{"compound": "BN", "space_group": "P63mc", "system": "wurtzite structure, in shear on (10-10) along [-12-10], other stresses relaxed", "method": "r²SCAN", "volume change (at 1.4% shear strain) [%]": 0.0, "volume change (at 3.5% shear strain) [%]": 0.1, "volume change (at 7% shear strain) [%]": 0.2, "volume change (at 10.5% shear strain) [%]": 0.5, "volume change (at 14% shear strain) [%]": 0.9, "volume change (at 17.5% shear strain) [%]": 1.5}
{"compound": "H interstitial near the interfaces of a HfO2/SiO2/Si(001) gate stack", "system": "depth 2.0 Å into a-HfO2 from the second SiO2–HfO2 interface (interface 3), q = +1: 1 O neighbours, q = -1: 2 Hf neighbours", "method": "TASK", "remark": "one site in one model; one charge is only metastable; its depth differs with its charge; the same calculation in HSE06 missed its lab check", "transition level above valence band of Si (+1/-1) [eV]": -0.02}
{"compound": "Si2Cl6 on the wurtzite ZnO (10-10) surface, bare", "system": "coverage 0.75 per nm², reacted: split into Si2Cl5 (on O and Zn) and Cl (on Zn), 1 Si-Cl bond opened", "method": "r²SCAN+rVV10", "remark": "not checked against measurements; other products may be lower", "reactive adsorption energy from the gas (negative if exothermic) [eV]": -3.90}
{"compound": "a free-standing (001) film of 6 cation layers cut from θ (C2/m) Al2O3", "system": "indexed on a 11.8 × 2.9 × 5.6 Å cell, 2×1 cell, with 2 × (O replaced by NH) on each face per 34 Å² cell", "method": "PBEsol on r²SCAN+rVV10 geometries", "remark": "not checked against measurements", "energy change from the bare film (per O replaced by NH, taking up NH3 and giving off H2O, negative if favorable) [eV]": 0.554}
{"compound": "beta-N4Si3", "space_group": "P63/m", "system": "C–C complex (C_Si–C_Si), total spin moment of 1 μB in the +1 charge state and 0 μB in the 0 charge state, with a metastable structure in the 0 charge state", "method": "r²SCAN", "remark": "the pair isn't bound at some charges; from an extrapolated curve; such values missed their lab check", "relaxation energy (charge +1, from the geometry of charge 0) [eV]": 0.89, "Huang Rhys factor (charge +1, from the geometry of charge 0)": 11}
{"compound": "oxygen vacancy with incorporated sulfur near the interface between amorphous Al2O3 and the amorphous SiO2 beneath it", "system": "0.6 Å into the a-Al2O3 from interface 1", "method": "HISS", "remark": "one site in one model; a lower structure may be missing; includes a wider rearrangement of the stack; its depth differs with its charge; not checked against measurements", "binding energy (positive if bound) relative to a free S atom (charge +2 before and after) [eV]": 1.61, "binding energy (positive if bound) relative to a free S atom (Fermi level at the VBM of amorphous Al2O3) [eV]": 2.50}
{"compound": "the reaction HfH(NH2)CpCl2* → HfH(NH2)Cl2* + (Cp)* on Hf/N-terminated HfN(100)", "method": "harmonic transition-state theory on RPBE//rev-vdW-DF2", "log10 of the forward rate constant in s⁻¹ (200 °C)": 2.6, "log10 of the forward rate constant in s⁻¹ (300 °C)": 4.4, "log10 of the forward rate constant in s⁻¹ (400 °C)": 5.6, "log10 of the backward rate constant in s⁻¹ (300 °C, per site at unit coverages)": 3.8}
{"compound": "loss of one H atom from adsorbed CF3CHO to the Ir(111) surface, leaving CF3CO* and H*, at a nitrogen precoverage of 3.9 atoms per nm²", "system": "in-plane cell area 1.03 nm²", "method": "RPBE//rev-vdW-DF2", "remark": "the reactant is unbound in this method, so this means little", "activation barrier from the adsorbed reactant [eV]": 0.16}
{"compound": "amorphous indium zinc oxide with an atomic In:Zn ratio of 2:1", "system": "O atom (of those within 4 Å) whose 1s level changes most at an O vacancy (charge +2)", "method": "r²SCAN ΔSCF", "remark": "not checked against measurements; a learned potential made the glass; without the cell's charged background, about 0.2 eV higher per unit of positive charge; some sites aren't minima in HSE06; some sites include a lasting rearrangement of the glass", "core-level O 1s binding-energy shift (relative to its element's mean in the defect-free film, mean over the 9 sites where it's bonded to 3 In and 1 Zn) [eV]": 0.32, "core-level O 1s binding-energy shift (relative to its element's mean in the defect-free film, mean over the 12 sites where it's bonded to 4 In) [eV]": 0.35}
{"compound": "wurtzite GaN", "space_group": "P63mc", "system": "Mn on Ga's site next to interstitial Li, charge +1, spin 2, about C1 symmetry, nucleus: Ga with 4 N at 1.94 to 1.96 Å, 3.14 Å from the atom with the most spin", "method": "r²SCAN on HSE06 geometries", "remark": "the isotropic part lacks core polarization; in a test radical the isotropic part was over 25% off the all-electron value", "isotropic ⁶⁹Ga hyperfine coupling a [MHz]": 16.1, "axial ⁶⁹Ga hyperfine coupling b (A∥ = a + 2b) [MHz]": 1.05}
{"compound": "MoOBr on the Si-terminated (110) surface of Mo3Si precovered with 11.8 O/nm²", "system": "in-plane cell area 1.35 nm²", "method": "rev-vdW-DF2", "remark": "this method missed its lab check on clean surfaces; the surface itself rearranges; the layer rearranges into a higher form than its reference, and a lower one may exist; the layer has a lower arrangement that the search missed", "adsorption energy (negative if bound) [eV]": -4.69, "change in adsorption energy from the clean surface (positive if weaker) [eV]": 0.58}
{"compound": "gaseous Mo(PF3)4", "system": "name: tetrakis(trifluorophosphine)molybdenum", "method": "G0W0@ωB97X-D3(BJ)//ωB97X-D3(BJ)", "remark": "not checked against measurements", "binding energy of occupied level 19 (counted from the highest, with levels of like energy grouped) [eV]": 39.7}
{"compound": "gaseous Al(EtCp)", "system": "name: (ethylcyclopentadienyl)aluminium", "method": "G0W0@ωB97X-D3(BJ)//ωB97X-D3(BJ)", "remark": "not checked against measurements", "binding energy of occupied level 14 (counted from the highest, with levels of like energy grouped) [eV]": 20.6, "binding energy of occupied level 15 (counted from the highest, with levels of like energy grouped) [eV]": 22.5, "binding energy of occupied level 16 (counted from the highest, with levels of like energy grouped) [eV]": 24.8, "binding energy of occupied level 17 (counted from the highest, with levels of like energy grouped) [eV]": 27.3}
{"compound": "oxidation of the Ge–Si bond in the SiGe cluster model Ge(SiH3)F2-SiH3 by HO2⁻ in water", "system": "1 M etchant, +3 explicit H2O, multi-step oxidation", "method": "LC-ωPBE-D3(BJ)/SMD//B3LYP-D4", "remark": "this method missed its lab check", "Gibbs energy of the reactant complex relative to the separated reactants (25 °C) [kJ/mol]": 10.9, "Gibbs energy of the first intermediate relative to the separated reactants (adduct, 25 °C) [kJ/mol]": 8.7, "Gibbs energy of the second transition state relative to the separated reactants (Si-O forms and Ge-O breaks, 25 °C) [kJ/mol]": 15.3, "Gibbs energy of the second intermediate relative to the separated reactants (with the bond whole, 25 °C) [kJ/mol]": 21.5, "Gibbs energy of the third intermediate relative to the separated reactants (with the bond broken and nothing in its place, 25 °C) [kJ/mol]": -20.5, "Gibbs energy of the fourth transition state relative to the separated reactants (Ge-O forms and O-O breaks, 25 °C) [kJ/mol]": 38.6}
{"compound": "amorphous indium gallium zinc oxide with an atomic ratio of In:Ga:Zn = 3:1:1", "system": "O atom (bonded to 2 In, 1 Ga and 1 Zn at 1.92 to 2.21 Å), quenched sample no. 6, free of defects", "method": "r²SCAN", "remark": "such values missed their lab check; a learned potential made the glass", "quadrupole coupling C_Q of ¹⁷O [MHz]": 1.75, "field-gradient asymmetry η": 0.67}
{"compound": "NH3 adsorbed on Rh(111) precovered with 1.9 (MeCp) per nm²", "system": "1.57 nm² cell", "method": "rev-vdW-DF2", "shortest bond from adsorbate N to surface Rh [Å]": 2.14, "N-H bond length within the adsorbate [Å]": 1.02}
{"compound": "zinc-blende SZn", "space_group": "F-43m", "system": "Pd interstitial defect, at the lowest point of the migration energy curve", "method": "r²SCAN", "remark": "not checked against measurements", "relaxation volume (charge 0) [Å³]": 10.7}
{"compound": "reaction MoCp(CO)2(NO)* → MoCp(CO)(NO)* + CO* on Mo(321) precovered with 10.8 H per nm²", "system": "in-plane cell area 1.67 nm²", "method": "rev-vdW-DF2", "Mo-C distance in the transition state (breaking bond) [Å]": 3.28, "magnitude of the transition state's imaginary frequency (rigid slab) [cm-1]": 25, "net Bader charge on the adsorbate in the transition state [e]": -3.06, "zero-point correction to the forward barrier [eV]": -0.02}
{"compound": "clean Ru(0001)", "system": "band of the C-C stretch of CH bonded to two C and Ru (mixed with the bend of CH bonded to two C and Ru; the highest in wavenumber of 4 such; one mode per cell) at the reacting site after the step C5H5* → C5H4* + H* (earlier: Cp is adsorbed alone), in-plane cell area of 1.0 nm²", "method": "r²SCAN+rVV10", "remark": "such values missed their lab check in r2SCAN+rVV10; the product may have lower forms", "harmonic wavenumber [cm-1]": 1393, "harmonic wavenumber with D in place of H [cm-1]": 1323}
{"compound": "regular Si–O bond near the nitrided SiO2/Si(001) interface", "system": "0.9 Å into the amorphous SiO2 from interface 1, total charge 0, reaction: among the atoms of Si-O + HF, a step that breaks F-H and forms Si-F and O-H", "method": "r²SCAN + transition-state theory with a kT/h prefactor", "remark": "one path at one site in one model; a more direct path may be much lower; not checked against measurements", "log10 of the zero-point-corrected forward rate per second (at 125 °C)": -8.0, "log10 of the zero-point-corrected forward rate per second (at 400 °C)": 0.8, "log10 of the zero-point-corrected reverse rate per second (at 125 °C)": 5.2, "log10 of the zero-point-corrected reverse rate per second (at 400 °C)": 8.6}
{"compound": "2H-MoS2", "system": "W interstitial defect", "method": "DD-RSH-CAM", "remark": "a lower state may be missing; spin-orbit coupling matters here, and is left out; less sure for a partly filled d or f shell; a charge may not be stable; this method missed its lab check", "transition level below conduction band (+2/+1) [eV]": 0.63, "transition level below conduction band (+1/0) [eV]": 0.45, "transition level below conduction band (0/-1) [eV]": 0.22}
{"compound": "bare h-La2O3(0001)", "system": "F atom (in ClF; bonded to Cl) of reacted ClF3 (split into ClF (on La) and 2 × F (on La)), θ = 0.83 nm⁻²", "method": "r²SCAN on r²SCAN+rVV10 geometries", "remark": "other products may be lower", "Bader charge of F (ground state) [e]": -0.46}
{"compound": "zinc-blende AlAs", "space_group": "F-43m", "system": "interstitial H next to interstitial H, charge 0, nearly D2d symmetry, local vibrational mode: the 2nd highest of 3, mainly a rattling of the whole H2 molecule, 2-fold degenerate", "method": "HSE06 at r²SCAN's lattice", "harmonic wavenumber (64-site cell, one k-point) [cm-1]": 731}
{"compound": "a single Ti adatom at an A step (with a square microfacet) of Pt(111)", "method": "transition-state theory on RPBE with PBEsol's prefactor", "remark": "the same calculation in r2SCAN+rVV10 missed its lab check on barriers; the prefactor is assumed, and may be tenfold off", "rate per path of descending the step by exchange (25 °C) [s⁻¹]": 1.3e+11}